Computed values

crystal & case & method & remark & result \\
\hline
amorphous InGaZnO_x (In/Ga/Zn molar ratio 1/2/1) & In atom (neighbours O at 2.10, 2.17, 2.17, 2.25, 2.28 and 2.38 Å; nearest metal Ga at 3.05 Å; 4.31 Å from the defect) at an O vacancy (charge +1; the missing O was bonded to 1 In and 2 Ga; nearest metals Ga at 1.6 Å, Ga at 2.8 Å, In at 2.8 Å, In at 2.9 Å and Zn at 3.2 Å) & LAK on r2SCAN geometries & not checked against measurements; a learned potential made the glass; the isotropic part lacks core polarization; this form is never the stable one in HSE06 & Fermi contact term for ¹¹⁵In 99.0 MHz; ¹¹⁵In hyperfine interaction along the principal axis of weakest coupling 98.0 MHz; A$_{mid}$(¹¹⁵In) (hyperfine principal value of intermediate magnitude) 98.0 MHz; principal ¹¹⁵In hyperfine coupling constant of greatest magnitude 101 MHz \\
polar Pca2₁ phase of HfO$_2$ with 3.12 cat.% Ca and compensating vacancies on 1.56% of O sites & ε$_{biax}$ = +2%, (001) film, one Hf$_{31}$CaO$_{63}$ SQS, monodomain, axes: 1 long, 3 along P (P = 0 in fluorite) & r2SCAN+rVV10 & not checked against measurements & stiffness coefficient C11 271 GPa; stiffness coefficient C22 372 GPa; stiffness coefficient C33 360 GPa; stiffness coefficient C23 109 GPa; stiffness coefficient C13 76 GPa; stiffness coefficient C12 83 GPa \\
anatase TiO$_2$:In (2 In replacing Ti, 1 O vacancy, 16-formula-unit cell) & unstressed, most stable arrangement identified, Pm space group & r2SCAN+rVV10 & not checked against measurements & calculated band gap 2.7 eV \\
a Ga vacancy with added 3 H near the interface of amorphous Al2O3 on amorphous InGaZnO4 & 0.4 Å into the amorphous InGaZnO4 from interface 1 & HISS & one site in one model; a metastable level in HSE06; the same calculation in HSE06 missed its lab check & ε(+2/+1) − E$_{VBM}$, a-InGaZnO$_4$ 2.06 eV; ε(+1/0) − E$_{VBM}$, a-InGaZnO$_4$ 0.90 eV \\
sublimation Au2(C10H17N2)2(s) → Au2(C10H17N2)2(g) (C10H17N2 has SMILES CC1(C)CC2CC(C)(C)[N-]C2=N1) & molecular solid, SG Pbca, 4 f.u./cell & rev-vdW-DF2 & this method missed its lab check on differences between like compounds; this functional's sublimation energies depend on the pseudopotentials & sublimation energy at 0 K without ZPE 160.4 kJ mol⁻¹; ΔH$_{subl}$ at 298 K (est., static energy less 2RT) 155.4 kJ mol⁻¹; negative of the intermolecular contribution to the lattice energy (−U$_{inter}$) 161.5 kJ mol⁻¹; monomer relaxation energy E(optimized) − E(crystal geometry) -1.1 kJ mol⁻¹ \\
shorted MIM structure with nickel-terminated NiAl(001) plates and a (001)-oriented P4mm BaTiO$_3$ insulator & 16 cation planes thick, ending in TiO2 below and BaO above, CsCl-type NiAl strained to fit the film, abrupt single-domain model, polarized toward the top interface & r2SCAN+rVV10 & not checked against measurements; a band edge is near the Fermi level in r2SCAN+rVV10, so carriers may spill into the film & out-of-plane polarization of the mid-film structure, evaluated at zero field 34.0 μC/cm²; mid-film electric displacement 34.0 μC/cm² \\
amorphous indium zinc oxide (2:1 In:Zn) with one O replaced by N & at an O site with original In–O bond lengths of 2.04, 2.05 and 2.11 Å, E$_F$ at the CBM, referenced to ½N$_2$ and ½O$_2$ & DFT-HSE06 & a learned potential made the glass; not checked against measurements, and a related check on crystals missed; a single hole may be bound too weakly; one site in one model & defect formation energy E^f[X^q] for q = 0 4.76 eV \\
amorphous SiO$_2$ with 4.1 OH/nm² & bis(ethylcyclopentadienyl)ruthenium adsorbed on a full inhibitor layer of 2,2,6,6-tetramethyl-3,5-heptanedione (enol) (bound by Hthd + OH* → C11H19O2* + H2O; 1.4 per nm²), less one molecule per cell,, supercell area 1.45 nm², p$_{gas}$ = 10 Pa & transition-state theory on r2SCAN+rVV10 & not checked against measurements; one patch of a glass that a learned potential made; the slab has a lower form; with estimated vibrations & base-10 logarithm of the equilibrium fractional coverage of the intact adsorbate at 250 °C, without reactions -5.6 \\